First-principles data

1. H-terminated Si(001)-(2×1), band of the wag of GeH2 bonded to two Si (mixed with the twist of GeH2 bonded to two Si; one mode per cell) at the reacting site before the step H* + H* → H2(g) (with one atom from each of two neighbouring top atoms that aren't dimerised (SiH-H and GeH-H); each site atom also has an outer H), cell area 2.4 nm²: DFT (PBEsol) (remark: not checked against measurements; rough, from few k-points) infrared intensity (per cell, summed over both in-plane directions) 390 km/mol
2. hydroxylated α-cristobalite SiO2(101) (single silanols, 4.9 OH/nm²), band of the Si-O stretch of OH bonded to Hf and Si (mixed with the motion of the slab's own bonds; one mode per cell) at the reacting site before the step Hf-O-H* + HfCl4 → Hf-O-HfCl3* + HCl (earlier: HfCl4 binds at O-H and loses Cl as HCl, then H2O replaces the grafted group's Cl with OH, releasing HCl (three times)), cell area 1.6 nm²: rev-vdW-DF2 (remark: not checked against measurements) infrared intensity (per cell, field normal to the surface) 15 km/mol
3. bare AlN(10-10), band of the umbrella of CH3 bonded to N (mixed with the antisymmetric deformation of CH3 bonded to N; the lower in wavenumber of 2 such; one mode per cell) at the reacting site after the step SiMe3(NMe2) → SiMe3* + NMe2*, cell area 0.9 nm²: rev-vdW-DF2 (remark: not checked against measurements; the product may have lower forms) infrared intensity (per cell, field normal to the surface) 0.4 km/mol
4. hydroxylated α-Al2O3(0001) slab bearing 15.3 bridging OH per square nanometer of surface, band of the O-H stretch of weakly hydrogen-bonded OH bonded to two Al (mixed with the O-H stretch of hydrogen-bonded OH bonded to two Al; one mode per cell) at the reacting site after the step O-H* + SiMe3Cl → O-SiMe3* + HCl, cell area 1.4 nm²: rev-vdW-DF2 (remark: not checked against measurements; the product may have lower forms) infrared intensity (per cell, field normal to the surface) 68 km/mol
5. otherwise H-covered Ge(001)-2×1, band of the antisymmetric Si-H stretch of SiH3 bonded to Ge (4 modes per cell) at the reacting site after the step Si2H6(g) → SiH3* + SiH3* (at the two atoms of one dimer (bare Ge and bare Ge)), 2.6 nm² cell: rev-vdW-DF2 (remark: not checked against measurements; the product may have lower forms) infrared intensity (per cell, field normal to the surface) 21 km/mol
6. β-Si3N4(0001) with 6.0 NH2 and 6.0 NH per nm², band of the antisymmetric Mo-C stretch of C bonded to Mo and O (mixed with the skeletal bend at C bonded to Mo and O; 2 modes per cell) at the reacting site after the step Mo(CO)6 → Mo(CO)5* + CO, 1.5 nm² cell: r2SCAN+rVV10 (remark: not checked against measurements; the product may have lower forms) infrared intensity (per cell, field normal to the surface) 0.2 km/mol
7. GaN(0001) with three OH and one H2O per four surface Ga atoms (one adsorbate on each), band of the torsion of OH2 bonded to Ga (mixed with the bend of OH bonded to Ga; the highest in wavenumber of 3 such; one mode per cell), cell area 1.0 nm²: rev-vdW-DF2 (remark: not checked against measurements; the slab has an unscreened polarization field) infrared intensity (per cell, field normal to the surface) 0.1 km/mol
8. hydroxylated monoclinic HfO2(-111) with terminal and bridging OH densities of 2.3 and 2.3 nm⁻² respectively, band of the O-H stretch of hydrogen-bonded OH bonded to two Hf (3 modes per cell), cell area 1.3 nm²: DFT (PBEsol) (remark: not checked against measurements) infrared intensity (per cell, field normal to the surface) 140 km/mol